amorphous indium zinc oxide with an atomic In:Zn ratio of 1:2, Zn atom (bonded to 4 O; 3.69 Å from the defect) at an O vacancy (charge +2; the missing O was bonded to 2 In and 2 Zn; nearest metals Zn at 2.3 Å, Zn at 2.3 Å, In at 2.7 Å, In at 3.0 Å and Zn at 3.0 Å) by DFT-r2SCAN (remark: such values missed their lab check; a learned potential made the glass) => ⁶⁷Zn quadrupole coupling constant (C_Q) 14.5 MHz, quadrupolar asymmetry parameter ηQ 0.47
H₂O₂/hexagonal La₂O₃(0001) (clean), coverage 0.83 × 10¹⁴ cm⁻², molecular state by RPBE-D3//r2SCAN+rVV10 (remark: at best metastable, as a reacted form is lower in r2SCAN+rVV10) => E_slab+ads − E_slab − E_ads,free -0.62 eV